At the RPBE level, fcc-Cu bicrystal with interstitial C at the asymmetric Σ27 (1 4̄ 1)/(1̄1 4̄ 5) interface, 35.4° misorientation (MLIP stability rank 35/65 (rank 1 most stable), solute coverage 1.23 atoms/nm²) (remark: not checked against measurements) shows an E_seg relative to the most stable site in bulk Cu (negative if bound) of -0.36 eV.
At the RPBE level, Mn diffusion along the coincidence interface of Cu(111) with β-Si3N4(0001) (surface cell ratio 9:1, misorientation 0°, ε1 = -0.3% and ε2 = -0.3% in Si₃N₄) (remark: the same calculation in r2SCAN missed its lab check; an idealized interface) shows an E_seg relative to the most stable bulk Cu site (negative = bound) of -0.37 eV.
At the RPBE level, Al diffusion along the coincidence interface of Cu(111) with N-terminated TiN(111) (matched at 4:3 surface cells, rotated by 30°, TiN strained by -2.4% and -2.4%) (remark: the same calculation in r2SCAN missed its lab check; an idealized interface) shows an E_seg relative to the most stable bulk Cu site (negative = bound) of -0.50 eV.
According to RPBE, Mn diffusion along the coincidence interface of Cu(111) with Si-terminated 3C-SiC(111) (matched at 13:9 surface cells, rotated by 13.9°, SiC strained by -1.4% and -1.4%) (remark: the same calculation in r2SCAN missed its lab check; an idealized interface) has an E_seg relative to the most stable bulk Cu site (negative = bound) of -0.30 eV.